Calculated properties

Formula	System	Method	Result
β-Si3N4(0001) surface with 6.0 NH2/nm² and 6.0 NH/nm²	reaction N-H* + Ta(NMe2)5 → N-Ta(NMe2)4* + HNMe2 (first ligand exchange), lateral cell area of 1.50 nm²	r2SCAN+rVV10	H-N distance at the transition state (a bond that the reaction forms) 1.25 Å; Ta-N distance at the transition state (a bond that the reaction forms) 2.57 Å; N-H distance at the transition state (a bond that the reaction breaks) 1.36 Å; Ta-N distance at the transition state (a bond that the reaction breaks) 2.30 Å; lower bound on the transition state's imaginary frequency 1165 cm-1
hydroxylated (101) surface of α-cristobalite SiO2, 4.9 OH nm⁻², all single silanols	reaction O-Ta(NMe2)4* + H2O → O-Ta(NMe2)3(OH)* + HNMe2 (co-reactant's ligand exchange; following O-H* + Ta(NMe2)5 → O-Ta(NMe2)4* + HNMe2; the grafted Ta is bonded to one O of the surface), lateral cell area of 1.63 nm²	r2SCAN+rVV10	H-N distance at the transition state (a bond that the reaction forms) 1.45 Å; Ta-O distance at the transition state (a bond that the reaction forms) 2.26 Å; O-H distance at the transition state (a bond that the reaction breaks) 1.10 Å; Ta-N distance at the transition state (a bond that the reaction breaks) 2.20 Å; lower bound on the transition state's imaginary frequency 481 cm-1